Calculated properties

Task: estimate the AM05 result for a neutral N vacancy in CdHgC4N4S4 in P1 (28-atom cell).
Answer: total magnetization of the cell 1 μB and maximum local spin moment 0.235 μB

Task: estimate the HSE12s result for a Re dopant on a Cu site (ReCu) in tetragonal CuAlTe2 in I-42d (1 in 10).
Answer: total magnetization of the cell 2 μB and maximum local spin moment 1.405 μB

Q: What does r²SCAN+rVV10 give for a Mn dopant on a Cr site (MnCr) in tetragonal CrN in I4/mmm (1 in 16) (remark: doubtful: the moment doesn't fit the electron count, so bands are partly filled on this k-mesh)?
A: The total magnetization of the cell is 0.774 μB and the maximum local spin moment is 3.174 μB.

Task: estimate the DD-r²SCANH result for a neutral H interstitial defect (H_i) in rhombohedral KGdTe2 in R-3m (28-atom cell).
Answer: total magnetization of the cell 48 μB and maximum local spin moment 7.075 μB

Task: estimate the r²SCAN result for Cu substituting for Zn (next to 4 S) in Mg2Zn2S3Se in R3m (1 in 8).
Answer: total magnetization of the cell 1 μB and maximum local spin moment 0.428 μB

Q: What does vdW-DF give for P substituting for Ge in La2GeI2 in R-3m (1 in 7) (remark: doubtful)?
A: The total magnetization of the cell is 0.093 μB and the maximum local spin moment is 0.006 μB.

Q: What does GGA-PBEsol give for an Ag dopant on a vanadium site (Ag_V) in orthorhombic TaVO5 in Pnma (1 in 4)?
A: The total magnetization of the cell is 2 μB and the maximum local spin moment is 0.432 μB.

Q: What does GGA-PBEsol give for a Te dopant on an As site (TeAs) in trigonal In2Ga2AsSb3 in P3m1 (1 in 4) (remark: doubtful)?
A: The total magnetization of the cell is 0.326 μB and the maximum local spin moment is 0.044 μB.

Task: estimate the GGA-PBEsol result for a Rh dopant on a Ni site (RhNi) in γ-Ni2SiO4 (1 in 16).
Answer: total magnetization of the cell 29 μB and maximum local spin moment 1.555 μB

Q: What does WC give for a F dopant on an O site (FO) (site 1 of 2) in rhombohedral CdBi2PbO6 in R3 (1 in 24)?
A: The total magnetization of the cell is 1 μB and the maximum local spin moment is 0.208 μB.

Task: estimate the rVV10 result for a S dopant on a Br site (SBr) in monoclinic HfCl2Br2 in P2/c (1 in 12).
Answer: total magnetization of the cell 1 μB and maximum local spin moment 0.559 μB

Q: What does DFT-LDA give for the neutral S vacancy (VS) in a sheet of Hf3S2SeTe3 (36-atom cell) (remark: doubtful)?
A: The total magnetization of the cell is 0.000 μB.

Q: What does DFT-LDA give for a Cu dopant on a Ga site (CuGa) (site 2 of 2) in monoclinic Ga2Se3 (1 in 12)?
A: The total magnetization of the cell is 0.001 μB and the maximum local spin moment is 0.000 μB.

Q: What does HSE give for a Ru dopant on an Al site (RuAl) (site 1 of 7) in monoclinic Al7P5Sb2 in Cm (1 in 21) (remark: doubtful)?
A: The total magnetization of the cell is 0.500 μB and the maximum local spin moment is 0.045 μB.

Task: estimate the HSE result for a Cl dopant on a S site (ClS) in rhombohedral ordered Cs2S0.5Se0.5 in R-3m (1 in 4) (remark: doubtful).
Answer: total magnetization of the cell 1 μB

Q: What does HSE03 give for a neutral vanadium-on-Au antisite defect in tetragonal Ag2AuVS4 in I-42m (32-atom cell)?
A: The total magnetization of the cell is 4 μB and the maximum local spin moment is 1.896 μB.

Task: estimate the GGA-PBEsol result for a Ti dopant on an Y site (TiY) in rhombohedral YLuO3 in R-3 (1 in 6).
Answer: total magnetization of the cell 1 μB and maximum local spin moment 0.658 μB

Task: estimate the HSE result for the neutral Zn vacancy (VZn) in orthorhombic RbKZnGe in Amm2 (32-atom cell) (remark: doubtful).
Answer: total magnetization of the cell 0.000 μB

Q: What does r²SCAN+D3(BJ) give for Ir substituting for Ta in B-Ta2O5 in C2/c (12.5% Ir)?
A: The total magnetization of the cell is 2 μB and the maximum local spin moment is 0.892 μB.

Task: estimate the PBEsol+SOC result for a C dopant on an O site (CO) (site 1 of 2) in trirutile ZnTa2O6 (8.33% C).
Answer: total magnetization of the cell 1.996 μB, maximum local spin moment 0.704 μB and maximum magnitude of the site-projected orbital moment 0.003 μB

Q: What does r²SCAN give for a vanadium dopant on a Cr site (site 1 of 3) in triclinic TlCr5Se8 in P-1 (1 in 10)?
A: The total magnetization of the cell is 29 μB and the maximum local spin moment is 3.079 μB.

Task: estimate the r²SCAN result for Co substituting for Ni in K3NiO2 in P41212 (1 in 4).
Answer: total magnetization of the cell 5 μB and maximum local spin moment 1.742 μB

Task: estimate the GGA-PBEsol result for a neutral Sb vacancy (next to 1 Al and 3 In) in In3AlAs2Sb2 in P1 (32-atom cell) (remark: doubtful).
Answer: total magnetization of the cell 0.500 μB and maximum local spin moment 0.072 μB

Q: What does GGA-PBEsol give for an As dopant on a S site (AsS) (site 2 of 2) in rhombohedral Sc3InS6 in R3 (4.17% As)?
A: The total magnetization of the cell is 1 μB and the maximum local spin moment is 0.386 μB.

Q: What does MGGAC give for an I dopant on a Se site (ISe) (site 2 of 3) in hexagonal La3AgSnSe7 in P6_3 (1 in 14) (remark: doubtful)?
A: The total magnetization of the cell is 1.002 μB.

Task: estimate the GGA-PBEsol result for a neutral O vacancy (site 3 of 3) in Sr2MnGe2O7 in P-421m (48-atom cell).
Answer: total magnetization of the cell 20 μB and maximum local spin moment 4.071 μB

Task: estimate the GGA-PBEsol result for a Pb dopant on a Cu site (PbCu) in stannite-type Cu2CoSnSe4 (1 in 8) (remark: doubtful).
Answer: total magnetization of the cell 0.000 μB and maximum local spin moment 1.714 μB

Q: What does PBEsol+SOC give for a Fe dopant on a Ge site (FeGe) in tetragonal GeS2 in P4_2/nmc (1 in 8) (remark: doubtful: the moment doesn't fit the electron count, so bands are partly filled on this k-mesh)?
A: The total magnetization of the cell is 3.682 μB, the maximum local spin moment is 3.046 μB and the maximum magnitude of the site-projected orbital moment is 0.047 μB.

Q: What does r²SCAN+rVV10 give for a S dopant on a Cl site (SCl) in tetragonal K2MgCl2I2 in I4/mmm (1 in 10)?
A: The total magnetization of the cell is 1 μB and the maximum local spin moment is 0.580 μB.

Q: What does r²SCAN+D3(BJ) give for the neutral Al vacancy (VAl) (site 2 of 2) in cordierite (Mg2Al4Si5O18) (58-atom cell)?
A: The total magnetization of the cell is 3 μB and the maximum local spin moment is 0.721 μB.

Q: What does r²SCAN+D3(BJ) give for a neutral Sr interstitial in Sr2V2O7 in P-1 (44-atom cell)?
A: The total magnetization of the cell is 1.998 μB and the maximum local spin moment is 0.748 μB.

Task: estimate the HSE result for a neutral Co-on-W antisite defect (CoW) in orthorhombic WRh2Co in Ama2 (32-atom cell) (remark: doubtful).
Answer: total magnetization of the cell 14.93 μB